DFT results

At the DFT-r2SCAN level, an O atom (neighbours Ga at 1.81 Å (which has 4 O), Zn at 1.98 Å (4 O), In at 2.14 Å (5 O); 3.23 Å from the defect) at an O vacancy holding one H (charge -1; as H on metal; the missing O was bonded to 2 In and 1 Ga; nearest metals Ga at 1.6 Å, In at 2.3 Å, Ga at 3.3 Å, In at 3.6 Å and In at 3.7 Å) in low-density amorphous InGaZnO4 (4.75 g/cm³) (remark: not checked against measurements; a learned potential made the glass; metals trap two of the electrons, and in HSE06 such forms are almost never as stable as charge +1; without the cell's charged background, about 0.2 eV higher per unit of positive charge; with the core hole its sign may differ) shows an initial-state O 1s core-level shift (CLS) from the mean O binding energy in the defect-free film of -0.46 eV and an O 1s BE shift (initial state only, same atom, defective minus pristine) of -0.90 eV.